Crystal & Symmetry & System & measured & Functional & Result \\
\hline
SrCa₃Al₆O₁₂ & No. 160 & - & - & r2SCAN, Reuss's bound at 300 K & r2SCAN Reuss-averaged bulk modulus at 300 K 48.3 GPa \\
Li₂LaScHg₂Sb₄ & No. 164 & temperature: 300, bands: hse06 & - & derived from Boltzmann transport at a constant relaxation time (r2SCAN's bands fitted to HSE06's, with spin-orbit coupling), and from Boltzmann transport with scattering in proportion to the density of states (r2SCAN's bands fitted to HSE06's, with spin-orbit coupling) & undoped Seebeck coefficient at 300 K on which both scattering models agree 0.0 μV K⁻¹ \\
SiC & No. 194 & (202̄3) slab & SiC (hexagonal, P63mc): mean surface energy 3 J/m² & r2SCAN & specific surface energy 2.37 J m-2 \\
NbSiO₄ & No. 141 & (100) slab & - & r2SCAN & specific surface energy 0.85 J m-2 \\
Sn2GeO6 & P42/mnm & temperature: 300 & - & Boltzmann equation in PET-MAD, on a structure that the potential relaxed and DFT didn't & κC/(κP + κC) at 300 K (phonon BTE, ML potential) 1.39 %; MLIP-BTE ratio of four-phonon to total scattering for heat-conducting modes at T = 300 K 3.2 %; thermal-conductivity-weighted median phonon mean free path at 300 K from the BTE with a machine-learning interatomic potential 67.4 nm; κph(300 K) along a from Boltzmann transport with a machine-learned force field 27.22 W/mK; lattice thermal conductivity κb at 300 K from BTE calculations with an ML potential 27.22 W/mK; lattice thermal conductivity along the c axis at 300 K (BTE, MLIP) 29.97 W/mK \\
LaAuO₃ & No. 57 & - & - & r2SCAN & incompressibility 116 GPa \\
CdIn2TiO6 & R3 & - & - & r2SCAN & heat of formation -2.15 eV per atom \\
HfO(SeO₃) & No. 62 & - & - & r2SCAN+D4 & calculated direct gap Eg^dir 5.03 eV \\